Simulation summary

Calculations on BaMgOS in Cmcm with HSE06@PBE yield a calculated smallest direct gap of 3.712 eV.
With optB88-vdW, we obtain for W3MoSe4Te4 in Pmm2 (-3% uniaxial strain along [001], other dimensions held) a calculated smallest direct gap of 0.847 eV.
Calculations on neighborite (sodium magnesium fluoride) (+4.5% uniaxial strain along [100], other dimensions held) with HSE03 yield a calculated smallest direct gap of 8.614 eV.
With GW (G₀W₀@PBE), we obtain for berndtite (tin disulfide) in P-3m1 (+2.4% biaxial strain in the (0001) plane) a calculated smallest direct gap of 1.881 eV. In the lab, unstrained SnS2 (CdI2 type, P-3m1) shows a smallest direct gap of 2.88 eV (single crystal, forbidden direct transitions, optical absorption).